Ga<sub>5</sub>Al<sub>3</sub>P<sub>3</sub>As<sub>5</sub> in #156, neutral point defect Ga<sub>i</sub>, calculated in a cell of 48 atoms
functional: r2SCAN+D4
remark: doubtful
net spin magnetic moment per cell: 0.370 μ_B
largest local magnetic moment (spin contribution): 0.028 μ_B

Zr<sub>3</sub>S<sub>2</sub>Se<sub>4</sub> in #156, point defect P<sub>S</sub> (site 2 of 2), 12.5% P-doped
functional: DFT-LDA
remark: doubtful
net spin magnetic moment per cell: 0.281 μ_B
largest local magnetic moment (spin contribution): 0.055 μ_B

Mg<sub>2</sub>SiO<sub>4</sub> in #36, point defect H<sub>O</sub> (site 1 of 4), 1 out of 24
functional: LMBJ
net spin magnetic moment per cell: 1 μ_B
largest local magnetic moment (spin contribution): 0.139 μ_B

BaUSi<sub>2</sub>O<sub>8</sub> in #63, neutral point defect V<sub>O</sub> (site 3 of 5), calculated in a cell of 24 atoms
functional: PBEsol+SOC
remark: doubtful: the moment doesn't fit the electron count, so bands are partly filled on this k-mesh
net spin magnetic moment per cell: 1.6 μ_B
largest local magnetic moment (spin contribution): 1.333 μ_B
magnitude of the largest atomic orbital magnetic moment: 1.916 μ_B

CaMg<sub>2</sub>PAs in #156, neutral point defect As<sub>i</sub>, calculated in a cell of 30 atoms
functional: DFT-LDA
remark: doubtful
net spin magnetic moment per cell: 0.421 μ_B
largest local magnetic moment (spin contribution): 0.121 μ_B

Mg11MnB4N12 in Amm2, far pair
functional: r2SCAN meta-GGA
net spin magnetic moment per cell: 10 μ_B
largest local magnetic moment (spin contribution): 3.950 μ_B

Ag<sub>2</sub>GaBO<sub>4</sub> in #82, point defect Ni<sub>Ag</sub> (site 2 of 2), 25% Ni-doped
functional: DFT (PBEsol)
net spin magnetic moment per cell: 1.042 μ_B
largest local magnetic moment (spin contribution): 0.987 μ_B

Mg3Cd2Zn2O7 in Cm, neutral Mg vacancy (site 1 of 3), 42-atom cell
functional: BEEF-vdW
net spin magnetic moment per cell: 1.998 μ_B
largest local magnetic moment (spin contribution): 0.327 μ_B

L10 MnAl, point defect Ga<sub>Al</sub>, 1 out of 16
functional: r2SCAN meta-GGA
remark: doubtful: the k-mesh, or the interpolation on it, may be too coarse
net spin magnetic moment per cell: 42 μ_B

Fr2Te3 in Cc, As substituting for Te (5-fold site), 1 in 18
functional: DD-RSH-CAM
net spin magnetic moment per cell: 1 μ_B
largest local magnetic moment (spin contribution): 0.273 μ_B

LaMnF<sub>5</sub> in #15, neutral point defect V<sub>F</sub> (next to 1 La and 1 Mn), calculated in a cell of 28 atoms
functional: r2SCAN meta-GGA
remark: not the ground state; doubtful: the run may have ended in a false, metastable or unconverged electronic or spin state
net spin magnetic moment per cell: 19 μ_B

wolframite-type ScTaO<sub>4</sub>, point defect In<sub>Ta</sub>, 1 out of 8
functional: vdW-DF-C09
net spin magnetic moment per cell: 2 μ_B
largest local magnetic moment (spin contribution): 0.624 μ_B